Simulation summary

Formula; System; Method; Remark; Result
gas-phase oxidative addition WCp2 + SiH4 → WH(SiH3)Cp2; -; PW6B95-D3(BJ)//ωB97X-D3(BJ); "the same calculation in ωB97M-V missed its lab check on activation energies; part of the path wasn't followed, so the barrier may be higher; strong spin-orbit coupling is left out"; transition-state enthalpy at 298 K (relative to the separated reactants, triplet path) 28.9 kJ/mol
CH3O adsorbed on Al/Ni-terminated NiAl(110); -; RPBE//rev-vdW-DF2; the same calculation in rev-vdW-DF2 missed its lab check; reaction energy to form it from the gases CH4, H2O and H2 0.98 eV
non-crystalline HfO2 on top of a single MoS2 monolayer; "Hf atom (bonded to 7 O at 2.01 to 2.28 Å and 1 H at 2.27 Å; bonded to the added H; 5.7 Å into the amorphous HfO2 from the interface) at interstitial H (charge +1; 3.7 Å into the amorphous HfO2 from the interface) in a stack"; PBEsol ΔSCF on HSE06+D3(BJ) geometries; "atoms' shifts narrowly missed their lab check; one small model of the interface; the frozen core made Hf's shifts 21% too large in test molecules"; "EB(Hf 4f, with defect) − EB(Hf 4f, same atom without defect) 0.41 eV; Hf 4f ΔBE, initial-state part (with defect minus without, same atom) 0.41 eV; final-state component of the Hf 4f CLS vs. the same atom in the defect-free cell 0.00 eV"
isolated neutral Cr–Cs diatomic system; lowest electronic state found, classical scattering by the repulsive part of the potential, by centre-of-mass energy; scalar-relativistic CCSD(T); "not checked against measurements; less sure, as one determinant describes the pair poorly"; "MTCS at 100 eV 4.70 Å²; MTCS at 300 eV 2.88 Å²; MTCS at 1000 eV 1.51 Å²; MTCS at 3000 eV 0.785 Å²"
polar Pca2₁ phase of Hf0.5Zr0.5O2 with 12.5 cat.% Y and compensating vacancies on 3.12% of O sites; (111) film at -2% biaxial strain, one quasi-random Hf14Zr14Y4O62 cell, single domain, axis 1 the long one and 3 along the polarization as counted from fluorite; r2SCAN+rVV10; not checked against measurements; d33,eff of a clamped film along the film normal -2.41 pm/V
gaseous AsF3; -; PBE0-D3(BJ); -; "molecular dipole 2.54 D; ε_HOMO -10.06 eV; computed HOMO/LUMO gap, ΔEH-L 8.92 eV; ZPVE 17.8 kJ mol⁻¹; entropy at 298 K and standard pressure 289 J/(mol K); harmonic wavenumber of the strongest infrared band 696 cm-1"
SiO2 (amorphous, 4.1 surface F per nm²); "O atom (in C4H12HfO4; bonded to C and Hf, and to Si of the surface) of reacted Hf(OMe)4 (split into C3H9HfO3 (on O) and CH3O (on Si)), coverage 0.69 per nm²"; PBEsol ΔSCF on r2SCAN+rVV10 geometries; "not checked against measurements; one small patch, and a learned potential made the glass; the surface is metastable, as it has a lower form; other products may be lower"; O 1s binding energy shift relative to O bonded to C and Hf in gas-phase Hf(OMe)4 1.86 eV
the gas-phase reaction [Mg(OMe)2]2 → 2 Mg(OMe)2; -; a collision-limit estimate on CCSD(T)//PBE0-D3(BJ); not checked against measurements; "upper-bound log10 k(p→∞) at 200 °C, with k in s⁻¹ -14.8; upper-bound log10 k(p→∞) at 300 °C, with k in s⁻¹ -9.4; upper-bound log10 k(p→∞) at 400 °C, with k in s⁻¹ -5.6"
HfO2 (monoclinic, (001) orientation) on SiO2 (amorphous); "O atom (bonded to 1 Si at 1.65 Å and 2 Hf at 2.11 to 2.44 Å; 1.5 Å from the defect's centre; 0.3 Å into the monoclinic HfO2 from the interface) at an O vacancy (charge +2; 1.8 Å into the monoclinic HfO2 from the interface) in a stack"; PBEsol ΔSCF on HSE06 geometries; "atoms' shifts narrowly missed their lab check; one small model of the interface; atoms move off their sites"; "EB(O 1s, with defect) − EB(O 1s, same atom without defect) 1.63 eV; O 1s ΔBE, initial-state part (with defect minus without, same atom) 1.88 eV; final-state component of the O 1s CLS vs. the same atom in the defect-free cell -0.25 eV"
skutterudite iridium triphosphide; -; rev-vdW-DF2; not checked against measurements; formation enthalpy at 298 K including harmonic vibrational contributions, with solid Ir and black phosphorus as reference states -0.650 eV/atom
the reaction SiI2CH2CHCH2* → CH2CHCH2* + SiI2* on Co/Si-terminated CoSi(100); -; rev-vdW-DF2; close to its periodic image, so may depend on the cell's size; "d(C–Si) at the transition state for the bond being cleaved 2.50 Å; TS imaginary mode frequency with a frozen slab (absolute value) 144 cm-1; total net Bader charge of the adsorbed species in the TS geometry -0.45 e; ΔE_ZPE‡ for the forward reaction -0.03 eV"
wurtzite AlN alloyed with Y at 8.33% of the cation sites; (0001) film at +2% biaxial strain, one quasi-random Al44Y4N48 cell; DFT (PBEsol); not checked against measurements; "ε11^S (static, ⊥ c) 9.34; ε∥(0) for E ∥ c at fixed strain 11.62"